First-principles data

Formula, Symmetry, Case, Method, Remark, ²⁷Al Fermi contact coupling A_iso [MHz], ²⁷Al anisotropic hyperfine constant b (A∥ = a + 2b) [MHz]
α-Al2O3, R-3c, "Si on Al's site next to a vacancy of Al, charge 0, spin 1, about C1 symmetry, nucleus: Al with 6 O at 1.82 to 1.99 Å, 1.94 Å from the atom with the most spin", HSE06, the isotropic part lacks core polarization, -11.4, 0.62